DFT results

## TaMo$_{2}$CN$_{2}$ (#8), +1.6% biaxial strain in the (100) plane
PBEsol results
maximum first-shell C–neighbour separation r$_{max}$: 2.256 Å
lattice strain perpendicular to the (100) planes: -0.878 %

## Zn$_{3}$S$_{2}$Se (#44), -3% biaxial strain in the (010) plane
Stillinger-Weber (force field) results
atomic volume: 20.3 Å^3/atom

## MnFe$_{2}$Nb$_{2}$O$_{8}$ (#15)
PBE+U results
total magnetic moment per atom: 0.00 μB/atom

## Ba$_{3}$SiSe (#221)
SevenNet-0 (machine-learned potential) results
atomic volume: 43.5 Å^3/atom